Computed values

- Ge2 O6 Ti1 (C2), (001) facet, 5.8 Å thick film: MACE-MPA-0+D3(BJ) (machine-learned potential) surface energy γ 1.49 J m-2
- rock-salt zirconium nitride (Fm-3m), (001) facet, 9.2 Å thick film: DFT-LDA surface energy γ 1.85 J m-2
- beta-germanium nitride (P6$_{3}$/m), (0001) facet, 4.7 Å thick film: WC (remark: doubtful: it includes the strain energy of another functional's geometry) surface energy γ 2.11 J m-2
- Mo1 W4 (C2/m), (110) facet, 12.7 Å thick film: EAM (force field) surface energy γ 2.87 J m-2
- C40 CrSi2 (P6222), (0001) surface, 6.3 Å film: CHGNet 0.3.0 (machine-learned potential) surface energy γ 0.57 J m-2
- hcp hafnium, (10-10) facet, 10.9 Å thick film: PET-OMAD-S (machine-learned potential) surface energy γ 1.78 J m-2
- Co1 O1 Pd1 Se1 (R3m), (11-20) facet, 7.9 Å thick film: DFT-LDA (remark: doubtful: it includes the strain energy of another functional's geometry) surface energy γ 0.72 J m-2
- B2 CoGa, (110) facet, 10.2 Å thick film: GGA-PBE surface energy γ 1.41 J m-2
- Al1 As2 Ga2 Sb1 (P3m1), (11-20) facet, 6.3 Å thick film: GGA-PBE surface energy γ 0.55 J m-2
- magnesium metasilicate (C2/m), (100) facet, 20.7 Å thick film: WC (remark: doubtful: it includes the strain energy of another functional's geometry) surface energy γ 1.35 J m-2
- As2 Mo1 Nb1 (P-6m2), (11-20) facet, 6.3 Å thick film: GGA-PBEsol surface energy γ 1.21 J m-2
- TiO2-II (Pbcn), (100) surface, 6.8 Å film: Buckingham (force field) surface energy γ 2.42 J m-2; vs observed: TiO2 (rutile, P42/mnm): mean surface energy = 2.2 J/m² (calorimetry)
- SnGeO4 (I41/a), (001) surface, 10.7 Å film: GGA-PBE (remark: doubtful: it includes the strain energy of another functional's geometry) surface energy γ 0.33 J m-2
- rock-salt rubidium hydride, (110) facet, 8.4 Å thick film: LDA (VWN) (remark: doubtful: it includes the strain energy of another functional's geometry) surface energy γ 0.32 J m-2
- Ca2 Ga1 Sb1 (Amm2), (010) facet, 6.9 Å thick film: GGA-PBEsol surface energy γ 0.83 J m-2
- In1 N5 Sc4 (C2/m), (100) facet, 18.4 Å thick film: GGA-PBE (remark: doubtful: it includes the strain energy of another functional's geometry) surface energy γ 3.28 J m-2
- C2 Cr1 Ti1 (R-3m), (11-20) facet, 8.8 Å thick film: GGA-PBEsol (remark: doubtful) surface energy γ 3.05 J m-2
- Al2 As2 Ga1 P1 (P3m1), (11-20) facet, 5.9 Å thick film: PET-MAD-S 1.6 (machine-learned potential) surface energy γ 0.89 J m-2
- Al2 Co1 Ni1 (P4/mmm), (110) facet, 11.9 Å thick film: DFT-LDA surface energy γ 2.14 J m-2
- Mg1 O2 Zn1 (P3m1), (11-20) facet, 6.5 Å thick film: GGA-PBEsol surface energy γ 1.22 J m-2
- N1 Ti1 Zr1 (Pmn2$_{1}$), (100) facet, 7.9 Å thick film: r²SCAN (remark: doubtful: it includes the strain energy of another functional's geometry) surface energy γ 2.39 J m-2
- Ga1 In1 O3 (R-3), (0001) facet, 18.8 Å thick film: MACE-MPA-0+D3(BJ) (machine-learned potential) surface energy γ 1.55 J m-2
- Hg3 S2 Se1 (Cm), (010) facet, 19.0 Å thick film: PBE+D3 surface energy γ 0.33 J m-2
- Se4 Ti3 (P6$_{3}$/m), (0001) facet, 5.3 Å thick film: SevenNet-l3i5 (machine-learned potential) surface energy γ 0.69 J m-2